Simulation summary

baddeleyite-type HfO2, Zr–vacancy defect pair (Zr_Hf–V_Hf) / r²SCAN (remark: the host may rearrange around Zr_Hf–v_Hf(-1); the host may rearrange around v_Hf(-1)) / binding energy (positive if they attract) (Zr_Hf(0) + v_Hf(-1) → Zr_Hf–v_Hf(-1)) 0.09 eV